Calculated properties

Crystal; Space group; Case; Functional; Remark; Result
rhombohedral Ga3Ge2; #166; -; MACE-MPA-0 (machine-learned potential); doubtful: it relaxed to a cell whose proportions differ from the given one's by over 8%; bulk modulus K 41 GPa
TaSn2Se4Te2; P3m1; -; rev-vdW-DF2; -; mean atomic volume 26 Å³ per atom
cubic Ag2HfWO6; #225; -; DFT-r2SCAN; -; heat of formation -2.1 eV per atom
demicheleite-(Cl) (BiSCl); -; -; PBEsol+D3(BJ); -; harmonic mean of the directional hole effective masses 0.719 m0
HfHgGa2; P4/mmm; -; DFT-r2SCAN; -; "density of states within about 0.2 eV of the Fermi energy 0.321 states/eV per atom; mean Fermi velocity ⟨v_F⟩ 7.744 10⁵ m/s; polycrystalline shear modulus in the Voigt-Reuss-Hill approximation 40.69 GPa; polycrystalline Young's modulus (Hill) 108.7 GPa; C11 157.1 GPa; C12 99.99 GPa"
tetragonal BeMg4Te5; #82; -; v2-sregTM; -; CBM effective mass 0.40 m0
monoclinic Cd2SnS3; #15; -; DFT-r2SCAN; -; heat of formation -0.6 eV per atom
Al5As4Sb; Imm2; +1.2% biaxial strain in the (001) plane; DFT-PBEsol; -; mean atomic volume 24 Å³ per atom